Calculated properties

crystal	symmetry	case	theory	remark	result
zinc-blende GaP	F-43m	Na migration by the interstitial mechanism, path: the lowest for long-range travel, charge +1	DFT-r2SCAN	a rival form or path lies close; not checked against measurements	lowest principal value of the migration dipole tensor, P_saddle − ⟨P_ground⟩ with the ground state averaged over its orientations (positive when it dilates the lattice) -4.0 eV; middle eigenvalue of ΔP = P_saddle − ⟨P_ground state⟩, with ⟨ ⟩ the average over orientations (positive for lattice expansion) 6.2 eV; largest principal value of the saddle-point elastic dipole tensor relative to the orientationally averaged ground-state dipole tensor (positive for lattice expansion) 6.2 eV
monoclinic ZrO2	P21/c	Cl on O's site, in its lowest form at each charge	DD-r2SCAN	the supercell may bias an open shell's anisotropy; not checked against measurements	lowest eigenvalue of the elastic dipole tensor in charge state 0 (positive for lattice expansion) 1.4 eV; middle principal value of the elastic dipole tensor Pij at q = 0 (positive = expands the crystal) 6.6 eV; maximum eigenvalue of the elastic dipole tensor Pij for q = 0 (positive = expansive) 20.0 eV
electron-impact cracking of TaH2Cl gas to TaH2⁺ + Cl + 2e⁻	-	-	B2GP-PLYP-D3(BJ)//ωB97X-D3(BJ)	not checked against measurements	thermochemical reaction threshold ΔE(0 K) 12.60 eV
beta-Si3N4	P63/m	silicon–nitrogen divacancy (v_Si–v_N), N sublattice position coordinated by 3 Si atoms, mean separation 1.74 Å, total spin magnetization 0 μB (charge state -1), 1 μB (charge state -2), metastable state of the -2 defect	DFT-HSE06	a lower electronic state was found; one charge is never the lowest (negative U); one vibration describes it poorly; such barriers missed their lab check, and real ones can be far lower	classical electron-capture energy barrier from the crossing of the configuration-coordinate curves, initial charge -1 0.00 eV; Marcus barrier height for electron trapping at the defect with charge -1 0.01 eV; classical h⁺ capture barrier (CCD curve crossing, q_initial = -2) 0.05 eV; ΔEb for h⁺ capture (Marcus), initial charge state -2 0.00 eV
surface reaction H2O(ads) + O(ads) → 2 OH(ads) on Ni/Si-terminated NiSi(111)	-	-	harmonic transition-state theory on r2SCAN+rVV10//rev-vdW-DF2	the same calculation in rev-vdW-DF2 missed its lab check on barriers	base-10 logarithm of the per-site reverse rate constant in s⁻¹ at 300 °C and unit coverages 3.9
SiHF* dissociation to SiH* + F* at the (211) surface of iridium	-	-	RPBE//rev-vdW-DF2	-	ETS − EIS, with the adsorbed reactant as initial state 1.21 eV
single Ni atom on unsupported graphene with a six-carbon hole (one ring) functionalized with F, one per rim atom on all 6 rim atoms	-	-	r2SCAN+rVV10	this method missed its lab check; a lower state that displaces an atom of the sheet isn't counted	E_bind at the most favourable binding site, free-atom reference, positive when bound 1.55 eV; energy of the Ni atom at its global minimum site, bulk Ni as reference 3.30 eV; energy at the most stable site relative to an adatom on the pristine sheet -0.36 eV
tetragonal GeSi3	P-4m2	Ta at an interstitial site (Ta_i), alloy with an ordered atomic arrangement	DD-RSH-CAM	a lower state may be missing; spin-orbit coupling matters here, and is left out; less sure for a partly filled d or f shell; a charge may not be stable; this method missed its lab check	(+2/+1) defect level above the top of the valence band 0.20 eV; (+2/+1) defect level below the bottom of the conduction band 0.70 eV
beta-Ga2O3	C2/m	H-vacancy pair (H_i–v_O), O sublattice position coordinated by 3 Ga atoms, mean separation 1.91 Å, total spin magnetization 1 μB (charge state +2), 0 μB (charge state +1), metastable state of the +2 defect	DFT-HSE06	one charge is never the lowest (negative U); the pair isn't bound at some charges; from an extrapolated curve; such values missed their lab check	Franck–Condon shift dFC in charge state +2, from the geometry of charge state +1 1.09 eV; Huang–Rhys factor S for relaxation in charge state +2 from the geometry of charge state +1 26
F_O defect in melt-quenched amorphous InGaZnO4 (quench rate: 3 K/ps)	-	on a threefold O site with In neighbors at 2.06, 2.09 and 2.10 Å in the pristine host, Fermi energy at the conduction band edge, with respect to ½F2 and ½O2	DFT-r2SCAN	a learned potential made the glass; not checked against measurements; one site in one model	E_f (q = +1) -1.11 eV
tetragonal YTe2	P4/nmm	DFT-r2SCAN optimised crystal structure	DFT-r2SCAN	without dispersion, so weakly bound layers or chains may lie too far apart	average carrier speed at the Fermi level 13.7 ×10⁵ m/s
bare Rh(111)	-	C atom (in C2H5; bonded to 3 H and C; one of 2 alike) of reacted GaEt3 (split into C2H5Ga (on Rh) and 2 × C2H5 (on Rh)), coverage 1.01 per nm²	RPBE ΔSCF on r2SCAN+rVV10 geometries	not checked against measurements; other products may be lower	C 1s core-level shift vs. C bonded to 3 H and C in gaseous TEGa (adsorbate-free surface work function added) -1.03 eV
bare Cu(110)	-	reaction Hf(NMe2)4 → C8H23HfN4* + H* (by C-H scission; Hf(NMe2)4 = tetrakis(dimethylamido)hafnium) at a full inhibitor layer of butanethiol (bound by BuSH → C4H9S* + ½ H2; 5.6 per nm²), 1.08 nm² cell, gas at 10 Pa	transition-state theory on optB88-vdW//r2SCAN+rVV10	not checked against measurements; a surface atom is drawn up, over an unknown barrier; from a constrained structure, not a true saddle; the inhibitors move aside, over an unknown barrier; with estimated vibrations	log10[k(250 °C)/s⁻¹] for the adsorbed precursor state reacting -24.5
RuO(tmm) adsorbed on Ru(10-15)	-	tmm: trimethylenemethane	r2SCAN+rVV10//rev-vdW-DF2	the same calculation in rev-vdW-DF2 missed its lab check	ΔE_form (ref. Ru(s), CH4(g), H2O(g), H2(g)) 1.74 eV
ZrO2 with the monoclinic P21/c structure, N incorporated on 3.12% of anion sites, O-site vacancies (1.56%) providing charge compensation	-	variable-cell relaxation to zero stress, Zr32O61N2 supercell	r2SCAN+rVV10	not checked against measurements	average high-frequency dielectric constant ε∞ 4.96
AlN(0001) with NH3 adsorbed on a quarter of the first-layer Al atoms and NH2 on all the others	-	F atom (in CHF2; bonded to C; accepting 2 H bonds from N; one of 2 alike) of reacted CF2 (turned into CHF2 (with H from the slab, on N)), adsorbed at an areal density of 1.00/nm²	r2SCAN+rVV10	the slab has an unscreened polarization field; other products may be lower	fluorine–carbon bond length 1.43 Å; shortest d(H···A) of the accepted N–H···A hydrogen bonds 2.05 Å; vertical distance above the highest heavy atom of the adsorbate-free surface 2.0 Å